Computed values

dissociative attachment process e + TiCl(NH2)3 → Cl⁻ + Ti(NH2)3 in the gas phase; PBE0-D3(BJ)//ωB97X-D3(BJ) (remark: not checked against measurements); thermochemical onset at 0 K 0.95 eV
gas-phase dissociative electron attachment e⁻ + InMe(PH3) → InMe⁻ + PH3; PBE0-D3(BJ)//ωB97X-D3(BJ) (remark: not checked against measurements); thermochemical onset at 0 K -0.05 eV
the gas-phase ion-pair formation e⁻ + Rh(MeCp)(cod) → Rh(MeCp)⁻ + cod⁺ + e⁻, cod: 1,5-cyclooctadiene; PBE0-D3(BJ)//ωB97X-D3(BJ) (remark: not checked against measurements; the double hybrid and the other functionals disagree); thermochemical onset at 0 K 11.40 eV
gas-phase dissociative electron attachment e⁻ + Zn(OH)(Me-amd) → Zn(OH) + Me-amd⁻, Me-amd: N,N'-dimethylacetamidinato; PBE0-D3(BJ)//ωB97X-D3(BJ) (remark: not checked against measurements); thermochemical onset at 0 K 1.93 eV